B3LYP-D4/C-PCM gives the first transition state in the aqueous oxidation of the Si-Si bond of Si(SiH3)3-SiH3 (a cluster model of silicon) by HO2⁻ (3 further explicit waters, etchant at 1 mol/L, multistep oxidation; at this point: Si-O forms) a Si–Si distance to the leaving group of 2.340 angstrom and an imaginary frequency (absolute value) of 36 1/cm.

RPBE on r²SCAN+rVV10 geometries predicts that a w-Al₀.₆₇Sc₀.₃₃N(0001) capacitor (Pt(111) electrodes, shorted, V = 0) (8 cation planes thick, ordered alloy with zigzag chains of the rarer cation, fcc Pt strained to fit the film, abrupt single-domain model, with 1/3 N removed for each outermost cation at its top interface, polarized away from the top interface) (remark: not checked against measurements; includes any change in the interface's reconstruction) has an energy change from the stoichiometric interface (relative to N2 at 0 K, uncorrected) of 0.61 eV per N removed.

r2SCAN predicts that Y-doped ferroelectric orthorhombic ZrO₂ (Pca2_1) with 12.5% of the cations substituted, the dopants clustered on neighboring sites and charge-compensating vacancies on 3.12% of the O sites (at zero stress, Zr₂₈Y₄O₆₂ supercell without domain walls, tensor axes: 1 long axis, 3 along P (P = 0 in fluorite)) (remark: not checked against measurements; the polar phase is strongly distorted) has a 33 component of the piezoelectric strain tensor d of 1.2 pm/V, a 31 component of the piezoelectric strain tensor d of -0.9 pm/V, a 32 component of the piezoelectric strain tensor d of -2.8 pm/V, a 15 component of the piezoelectric strain tensor d of 2.0 pm/V, a 24 component of the piezoelectric strain tensor d of 12.9 pm/V and a film piezoelectric modulus d33,f under substrate clamping, along c of -0.05 pm/V.

DD-r²SCAN predicts that Hᵢ in 3C-silicon carbide (charge-state-specific ground-state geometry) (remark: not checked against measurements) has a V_rel (q = +1, EF = VBM) of 1.9 Å3, a relaxation volume of the defect with charge +1, electron chemical potential at the CBM of 1.6 Å3, a biaxial strain coefficient of the defect formation energy ((001) plane, tensile positive), lowest value over all orientations, charge state +1, Fermi energy at the valence-band edge of -53 meV/%, a largest (most positive) strain derivative of the formation energy among defect orientations, (001) biaxial tension, charge state +1, Fermi level at the valence band maximum of -29 meV/%, a strain derivative of the defect formation energy for uniaxial stress along [110] (tensile strain positive), charge state +1, EF at the VBM, minimum over defect orientations of -48 meV/% and an upper limit over orientations of the formation energy vs. tensile strain slope, uniaxial stress along [110], charge +1, Fermi energy at the valence band edge of 2 meV/%.